Simulation summary

Formula, Symmetry, Case, Method, Result
MgNi₂P, No. 62, -1% uniaxial strain along [001], DFT (r2SCAN), DOS within ~0.4 eV of EF 0.365 states/eV per atom
Cs₂FCl, No. 166, -, vdW-DF-cx, bulk modulus K 21 GPa